At the r2SCAN meta-GGA level, a tantalum–nitrogen defect pair (TaHf–NO) in monoclinic hafnium oxide (remark: the host may rearrange around N_O–Ta_Hf(+5)) shows a metastable transition level above valence band (+5/+4) of 0.29 eV.